First-principles data

[PBEsol] MgHgZn₂Se₄ (space group P-4m2): bulk modulus = 56 GPa
[PBEsol] Ba₃Rh₆ZnCd₂ (space group C2/m) (remark: doubtful: it relaxed to a cell whose proportions differ from the given one's by over 8%): bulk modulus = 75 GPa
[PBEsol] Ag₂SiSe₃ (space group Cmc2₁): bulk modulus = 54 GPa
[PBEsol] TiZnGa (space group P-6m2): bulk modulus = 125 GPa
[PBEsol] NbW3RuC5 (space group P3m1): bulk modulus = 370 GPa
[HSE06] Ti6P (space group P-31m): bulk modulus = 119 GPa
[PBEsol] Y₃CuNi₂ (space group P4/mmm): bulk modulus = 88 GPa
[HSE06] NbIrAgAl (space group F-43m): bulk modulus = 204 GPa
[PBEsol] Mg₄Rh₃Ir (space group R-3m): bulk modulus = 135 GPa
[PET-OMAD-S (machine-learned potential)] Ag₂ZnGeSe₃S (space group Cm): bulk modulus = 59 GPa
[PBEsol] MgHfSb (space group P4/nmm): bulk modulus = 79 GPa
[HSE06] AuSnBi (space group P3m1): bulk modulus = 39 GPa
[HSE06] Pb3ZnSTe3 (space group R3m): bulk modulus = 27 GPa
[Stillinger-Weber (force field)] Hg₃Zn₂Se₂Te₃ (space group Imm2): bulk modulus = 49 GPa
[PET-OMat-S (machine-learned potential)] CuRh2Al4 (space group Cmmm): bulk modulus = 142 GPa
[r2SCAN] SnPb₃ (space group R3m): bulk modulus = 32 GPa
[r2SCAN] InHgBi2As2 (space group Pm): bulk modulus = 37 GPa
[PBEsol] Zn3Al2Se6 (space group R3): bulk modulus = 45 GPa
[PBEsol] VWCN (space group Amm2): bulk modulus = 373 GPa
[PBEsol] TiZrCrMo₃ (space group R3m): bulk modulus = 203 GPa
[PBEsol] CsRbTe (space group F-43m): bulk modulus = 12 GPa
[MACE-MPA-0 (machine-learned potential)] Ti₂Si₃C₅ (space group I-4m2): bulk modulus = 172 GPa
[HSE06] Ti₃ReAu₂ (space group P4/mmm): bulk modulus = 155 GPa
[HSE06] PtAl4Si (space group P4/mmm): bulk modulus = 113 GPa
[MACE-MPA-0 (machine-learned potential)] Li₅AgIn₂Al₄Se₁₂ (space group I-4): bulk modulus = 35 GPa
[PET-OMat-S (machine-learned potential)] Zn₉AlGa₂ (space group P-1) (remark: doubtful: it relaxed to a cell whose proportions differ from the given one's by over 8%): bulk modulus = 47 GPa
[HSE06] Cr₂InB (space group P6₃/mmc) (remark: doubtful): bulk modulus = 53 GPa
[MACE-MPA-0 (machine-learned potential)] Ti₂TaZrN₄ (space group I4/mmm): bulk modulus = 263 GPa
[PBEsol] Pb₂Sn₂TeS₂Se (space group Cm): bulk modulus = 54 GPa
[MACE-MPA-0 (machine-learned potential)] ordered Hf₀.₅Zr₀.₅Cu (space group P4mm): bulk modulus = 122 GPa
[SevenNet-l3i5 (machine-learned potential)] Lu₄HfZrN₆ (space group C2/m): bulk modulus = 215 GPa
[HSE03+SOC] ZnPtAs (space group F-43m): bulk modulus = 130 GPa